A Hf atom (in C3H9HfO3; bonded to 3 O, and to 2 O of the surface) of the adsorbed product of the step O-H* + Hf(OMe)4 → O-Hf(OMe)3* + MeOH on silanol-terminated SiO₂ (α-cristobalite, (101) face) with 4.9 single ≡Si–OH sites per nm² (surface coverage 0.61 nm⁻²) was studied in HSE06 ΔSCF on r2SCAN+rVV10 geometries (remark: not checked against measurements; the product may have lower forms; less sure for a transition metal in a compound), where its core-level Hf 4f7/2 binding-energy shift (relative to Hf bonded to 4 O in gaseous Hf(OMe)4) equals 0.72 eV.
A Hf atom (in C10H10ClHf; bonded to 10 C and Cl, and to O of the surface) of the adsorbed product of the step O-H* + HfCp2Cl2 → O-Hf(C5H5)2Cl* + HCl on hydroxylated monoclinic HfO₂(1̄11) surface (2.3 terminal OH/nm², 2.3 bridging OH/nm²) (surface coverage 0.76 nm⁻²) was studied in r2SCAN ΔSCF on r2SCAN+rVV10 geometries (remark: its lab check passed, but had no case like this; the product may have lower forms; less sure for a transition metal in a compound), where its ΔBE(Hf 4f7/2) vs. the substrate peak equals 0.11 eV, its initial-state part of BE(Hf 4f7/2) − BE(substrate Hf 4f7/2) equals 0.26 eV and its final-state term of ΔEB(Hf 4f7/2) relative to the substrate peak equals -0.15 eV.